Calculated properties

Ti₂AlN (P6₃/mmc), Fᵢ defect, most stable site, F next to 3 Al and 2 Ti, F taken from HF with release of H2 by PBEsol on rescaled r²SCAN geometries (remark: not checked against measurements) -> solution energy without ZPE correction 0.38 eV, solution energy including r2SCAN zero-point energy 0.31 eV
Sn-doped 2H-MoSe₂ (P63/mmc) with 4.17% of Mo sites substituted (6.7×10²⁰ cm⁻³), bulk layered crystal, periodic array of neutral dopants, at the undoped r2SCAN+rVV10 lattice, no spin-orbit coupling by LAK on r²SCAN+rVV10 geometries (remark: not checked against measurements; the valence band edge is ill-defined) -> calculated mean energy of the in-gap dopant band (minority spin, VBM = 0) 0.28 eV, calculated offset from the valence band maximum to the lower edge of the minority-spin in-gap dopant band 0.01 eV, calculated top of the minority-spin in-gap impurity band relative to the VBM 0.45 eV, band filling of the minority-spin impurity states in the gap 33 %, Sn site-projected character of the minority-spin impurity band (IB) within the bandgap 2 %, proportion of the impurity-induced minority-spin gap states on the tin atom's nearest neighbours 6 %
bare Ni(111), ordered monolayer of the phosphonic acid C18H39O3P (R-PO(OH)2 → RPO3H* + ½ H2, R = octadecyl), 3.85 molecules per nm², 1 per cell by rev-vdW-DF2 (remark: this kind of calculation missed its lab check; such tilts were far too large) -> angle between the chain axis and the surface normal 47 degrees
ZnO (P63mc) with Ti on 1.39% of the Zn sites (5.9×10²⁰ cm⁻³), periodic array of neutral dopants, at the undoped r2SCAN lattice, no spin-orbit coupling by r²SCAN (remark: the same calculation in HSE06 missed its lab check) -> calculated band-gap change ΔE_g for jellium electron doping of the pure host to the same carrier concentration -0.025 eV, absorption-edge blueshift for the pristine host with as many added electrons and a uniform compensating background 1.335 eV, optical mass of the pristine host at the same free-electron density with compensating jellium 0.469 m₀, unscreened plasma frequency of the undoped host with the same number of electrons in a jellium background 1.86 eV
elementary step AlCl₃* → AlCl₂* + Cl* on NiAl(110) (Al/Ni termination) precovered with 3.0 ethylcyclopentadienyl (EtCp) per nm², 1.64 nm² cell by RPBE//rev-vdW-DF2 (remark: it binds differently on the clean surface; the clean surface's cell may differ in width) -> E_TS(covered) − E_TS(clean), both relative to the gas phase 0.53 eV
hydroxylated monoclinic HfO2(-111), with 2.3 terminal OH and 2.3 bridging OH per nm², O atom (in C8H19HfO3; bonded to H and Hf, and to Hf of the surface) of the adsorbed product of the step O-Hf(OtBu)3* + H2O → O-Hf(OH)(OtBu)2* + tBuOH (earlier: Hf(OtBu)4 binds at O-H and loses OtBu as tBuOH), coverage 0.76 per nm² by HSE06 ΔSCF on r²SCAN+rVV10 geometries (remark: its lab check passed, but had no case like this; the product may have lower forms) -> O 1s binding energy (referenced to the vacuum level of the adsorbate-free surface, calibrated to one measured line) 537.39 eV, E_B(O 1s) − E_B(substrate O 1s) 2.19 eV
gas-phase reaction Hf(MeCp)2(CH3)2 + HOSiH2OSiH2OH → Hf(OSiH2OSiH2OH)(MeCp)2(CH3) + CH4, path: direct proton transfer from the second OH; second reactant: a molecular model of a pair of neighbouring silanols; surface modeled: silica by PBE0-D3(BJ)//ωB97X-D3(BJ) (remark: not checked against measurements) -> relative enthalpy ΔH of the singlet TS in step 2 of 2 at 298 K (separated reactants as zero) -126.8 kJ mol⁻¹
AlAs (F-43m) with 6.25% of the As atoms replaced by S (1.4×10²¹ cm⁻³), periodic array of neutral dopants, at the undoped r2SCAN lattice, no spin-orbit coupling by TASK on r²SCAN geometries (remark: the same calculation in HSE06 missed its lab check) -> Fermi level relative to the valence band maximum 2.954 eV, electron optical effective mass 0.409 m₀, ħω_p 2.14 eV
cuprite (Cu₂O), Hᵢ-Zn_Cu pair, in its lowest form at each charge by DD-r²SCAN (remark: not checked against measurements) -> relaxation volume ΔV_rel of the +1 charge state, Fermi energy at the valence band edge 4.4 Å3, Ω_rel for q = +1 with E_F at the conduction-band minimum 7.7 Å3
cleavage of CH₃CH* into CH₂CH* + H* on a D0₂₃ ZrAl₃(110) slab terminated by Al by rev-vdW-DF2 -> breaking C-H bond distance at the TS 1.56 Å, ν_imag of the transition state (magnitude, slab frozen) 1070 1/cm, transition-state net Bader charge of the adsorbate -1.57 e, E_ZPE(TS) − E_ZPE(IS) -0.15 eV
amorphous In-Ga-Zn oxide (In:Ga:Zn = 2:1:2), O atom (bonded to 1 In, 1 Ga and 2 Zn; to 1 Ga and 2 Zn without the defect; 3.21 Å from the defect) at an O vacancy holding one H (charge +1; as H on metal; the missing O was bonded to 1 In and 3 Zn; nearest metals Zn at 1.9 Å, Zn at 2.3 Å, Zn at 2.5 Å, In at 2.8 Å and Zn at 3.8 Å) by r²SCAN (remark: such values missed their lab check; a learned potential made the glass) -> ¹⁷O quadrupolar coupling constant C_Q 2.66 MHz, EFG tensor asymmetry 0.50
Cl substituting for Si at the coincidence interface of B20 CoSi(001) with two sheets of graphene, one solute atom per 0.77 nm², matched at 4:15 surface cells, rotated by 15°, graphene strained by 0.8% and -3% by RPBE+D4 (remark: the same calculation in r2SCAN missed its lab check; an idealized interface, with no sites tried inside the graphene; the interface was relaxed in a higher electronic state; the host has moments that may be an artifact) -> Rice-Wang change in cleavage work per impurity atom (negative when embrittling), impurity left on the CoSi side of the cleaved interface -0.77 eV